{"compound": "Ti3PtSr4O12", "space_group": "P4/m", "method": "DFT-r2SCAN", "1D u_rms(Sr) at 0 K [Å]": 0.041, "1D u_rms(Pt) at 0 K [Å]": 0.023, "1D u_rms(Ti) at 0 K [Å]": 0.039, "1D u_rms(O) at 0 K [Å]": 0.059}
{"compound": "SnAu2BaSeS3", "space_group": "P1", "method": "r²SCAN and r²SCAN+rVV10", "total (electronic + ionic) dielectric constant": 12}
{"compound": "double perovskite TiCa2SiO6", "method": "DFT-HSE06", "electronic dielectric constant": 4.25, "refr. index": 2.06, "optical anisotropy Δn": 0.000, "reflectance in the transparent region below the gap": 0.120, "electronic polarizability [Å³ per formula unit]": 12.6}
{"compound": "ZnK3H5", "space_group": "I4/mcm", "system": "conduction electrons", "method": "r²SCAN+SOC", "S at carrier concentration 1e+18 cm⁻³ and T = 600 K [μV/K]": -656, "S at carrier concentration 1e+19 cm⁻³ and T = 600 K [μV/K]": -458, "S at carrier concentration 1e+20 cm⁻³ and T = 600 K [μV/K]": -263, "S at carrier concentration 1e+21 cm⁻³ and T = 600 K [μV/K]": -95}
{"compound": "BeAs2", "space_group": "P21/c", "system": "temperature: 600 K", "method": "DFT-r2SCAN", "a-axis phonon thermal conductivity κ_ph [W/m-K]": 14, "phonon thermal conductivity along b [W/m-K]": 16, "lattice part of the thermal conductivity along c [W/m-K]": 23}
{"compound": "Pt2Ge3", "space_group": "Pnma", "method": "r²SCAN+SOC", "remark": "The undoped crystal's own electrons and holes change the coefficient by 10 μV/K or more up to 10²¹ per cm³ at 300 K, up to 10²¹ at 600 K and up to 10²¹ at 900 K, and the second set's often at heavier doping and lower temperature too. Those values, of which some even have their sign reversed, hang on the overlap, and on giving electrons and holes the same relaxation time", "ratio of a-axis electrical conductivity to relaxation time at 300 K without doping [×10¹⁸ per Ω m s]": 61, "ratio of a-axis electrical conductivity to relaxation time at 600 K without doping [×10¹⁸ per Ω m s]": 63, "ratio of a-axis electrical conductivity to relaxation time at 900 K without doping [×10¹⁸ per Ω m s]": 65, "intrinsic σ/τ along b at 300 K [×10¹⁸ per Ω m s]": 450, "intrinsic σ/τ along b at 600 K [×10¹⁸ per Ω m s]": 460, "intrinsic σ/τ along b at 900 K [×10¹⁸ per Ω m s]": 460}
{"compound": "Ti4GeSi7", "space_group": "I212121", "method": "DFT-r2SCAN", "remark": "without LO-TO splitting", "maximum zone-center phonon frequency (no LO-TO splitting) [cm⁻¹]": 428}
{"compound": "Er3LaS6", "space_group": "P21/m", "method": "DFT-r2SCAN", "root mean square displacement (RMSD) of La along the crystallographic a axis at 298 K [Å]": 0.084, "√⟨u_b²⟩ of La at 298 K [Å]": 0.075, "root mean square atomic displacement (La, ∥ c, 298 K) [Å]": 0.084, "root mean square displacement (RMSD) of Er along the crystallographic a axis at 298 K [Å]": 0.088, "√⟨u_b²⟩ of Er at 298 K [Å]": 0.082, "root mean square atomic displacement (Er, ∥ c, 298 K) [Å]": 0.084}